DFT results

At the DD-PBE0 on r2SCAN+rVV10 cells level, glassy ZrSiO₄ (remark: a learned potential made the glass) shows a calculated E_LUMO − E_HOMO, including tail states of 6.78 eV.